Simulation summary

With HSE, we obtain for Sr7ZnMn4Sb4O24 [P1] a calculated VBM–CBM gap of 2.33 eV.
Calculations on Ta₁₁Ir₄ [#136] with GGA-PBEsol yield a calculated VBM–CBM gap of 0.00 eV.
Calculations on CaNbO₄ [#2] with HSE yield a calculated VBM–CBM gap of 4.75 eV.
Calculations on BiMg₁₆In₇P₈N₃₂ [#8] with r²SCANh yield a calculated VBM–CBM gap of 2.25 eV.